DFT results

crystal	symmetry	system	method	remark	result
TeAsI	P2_1/m	-	rMS-RPBEl	-	conduction-band effective mass 0.26 m0
Re2SSeTe2	-	sheet	MVS	-	E_vac − E_CBM 4.2 eV
MoRh2Cu	I4/mmm	-	r2SCAN meta-GGA	-	compression modulus 263 GPa
SnGe15	R3m	neutral Ge monovacancy (V_Ge) (site 2 of 15), 48-atom cell, Sn-rich	r2SCAN meta-GGA	doubtful	defect formation enthalpy ΔH_f 2.8 eV
CoCuAl3	R3m	-	r2SCAN meta-GGA	doubtful; without LO-TO splitting	highest optical phonon frequency at Γ 359 cm^-1
MgWRh2	P4/mmm	(110) face, 6.1 Å film	HISS	-	E_vac − E_F 4.5 eV
Y3Ni8Ag	Cm	neutral Y monovacancy (V_Y) (next to 1 Ag, 12 Ni and 3 Y), 36-atom cell	HSEsol	-	D(E) averaged from about 0.4 eV below to about 0.4 eV above E_F 0.582 states/eV per atom
Ag4Hg2Ge2TeS3Se4	P1	-	DFT (PBEsol)	-	formation energy referenced to the C2 phases of Ag2HgGeS2Se2 and Ag2HgGeTe2Se2 10.06 meV per atom
Ba2AuO2Cl	R-3m	-	HISS	-	calculated band gap E_g 4.0 eV
Sc2SiTe	R-3m	-	r2SCAN meta-GGA	-	D(E) averaged from about 0.2 eV below to about 0.2 eV above E_F 0.155 states/eV per atom; average electron speed at the Fermi level 5.707 10⁵ m/s
HfTiNbN3	P3m1	(11-20) face, 4.6 Å film	HSE06 hybrid DFT	doubtful: it includes the strain energy of another functional's geometry	E_surf 2.7 J/m2
Hf2ZrS4Se2	P3m1	neutral Hf interstitial, 36-atom cell	DFT-LDA	-	calculated HOMO-LUMO energy gap ΔE_HL 0.000 eV